| Crystal | Space group | Functional | Mn orbital magnetic moment (spin quantization axis along c) [μ_B] | Local orbital moment on Mn for spin quantisation along the a axis [μ_B] |
|---|---|---|---|---|
| Y4MnOS6 | #186 | r2SCAN+SOC | 0.007 | 0.006 |